First-principles data

Pd$_{3}$Ni$_{3}$GeSi$_{2}$ (P-62m, #189)
functional: PET-OMat-S (machine-learned potential)
incompressibility: 173 GPa

Pd$_{3}$NiSe$_{8}$ (C2/m, #12), atomically thin sheet, 2-layer-thick film
functional: HSE06+D3(BJ)
average DOS within approximately ±0.2 eV of the Fermi level: 0.324 states/eV per atom

CuAgAu$_{2}$In$_{2}$Al$_{2}$Te$_{8}$ (C2, #5)
functional: HSE
calculated energy gap: 0.72 eV

FeN2 (Pnnm), (010) surface, 6.8 Å film
functional: LDA
remark: doubtful: it includes the strain energy of another functional's geometry
surface energy σ: 2.21 J/m²

CdZnSSe(100) slab (Pmn2$_{1}$, #31), 8.1 Å slab
functional: r²SCAN
surface energy σ: 0.38 J/m²

Ba$_{4}$C$_{4}$BrCl (C2, #5)
functional: TM
atomic volume: 26.6 Å³/atom

Sr$_{2}$SbBr (I4$_{1}$/amd, #141)
functional: SOGGA
remark: doubtful
electron effective mass m*: 0.35 m_0

HfAsP (P4/nmm), (100) surface, 3.6 Å film
functional: GGA-PBEsol
surface energy σ: 1.10 J/m²

Cd$_{6}$S$_{5}$Se (R3, #146), Ga substituting for Cd (Ga$_{Cd}$) (site 1 of 4), 1-in-12 replacement
functional: LDA
calculated largest eigenvalue gap in the neighborhood of the Fermi level: 0.729 eV
calculated ε(lowest unoccupied) − ε(highest occupied): 0.000 eV

MnFe$_{2}$PdCo$_{2}$ (P2/m, #10)
functional: GGA-PBEsol
average DOS within approximately ±0.4 eV of the Fermi level: 0.893 states/eV per atom
DOS spin polarization near E$_{F}$: -57.67 %
maximum atom-resolved spin moment: 3.408 Bohr magnetons

Ta$_{3}$NbTi$_{2}$C$_{6}$ (P3m1, #156), neutral Ta vacancy (V$_{Ta}$) (site 1 of 3), 48-atom simulation cell
functional: r²SCAN
mean outward relaxation of the nearest neighbours around the defect: 0.046 Å
maximum host-atom displacement: 0.082 Å

MnFe$_{3}$Al$_{4}$ (P4/mmm, #123), Co substituting for Fe (Co$_{Fe}$) (site 2 of 2), 1-in-12 replacement
functional: GGA-PBEsol
average DOS within approximately ±0.4 eV of the Fermi level: 0.968 states/eV per atom
DOS spin polarization near E$_{F}$: -51.82 %
net spin magnetisation per cell: 14.45 Bohr magnetons
maximum atom-resolved spin moment: 2.195 Bohr magnetons

Sc$_{2}$Pt$_{3}$Sn(10-10) slab (P-3m1, #164), 11.9 Å slab
functional: GGA-PBEsol
surface energy σ: 1.32 J/m²

CsLaSTe (R3m, #160), Y substituting for La (Y$_{La}$), 1-in-13 replacement
functional: DD-RSH-CAM
calculated largest eigenvalue gap in the neighborhood of the Fermi level: 2.853 eV
calculated ε(lowest unoccupied) − ε(highest occupied): 2.853 eV

TaRuRhGa (I-4m2, #119)
functional: BEEF-vdW
average DOS within approximately ±0.4 eV of the Fermi level: 0.344 states/eV per atom

VO2 (Cmcm)
functional: PBEsol+DMFT
calculated energy gap: 0.76 eV
experiment: VO2 (monoclinic): band gap = 0.6 eV (semiconducting phase, approximate value)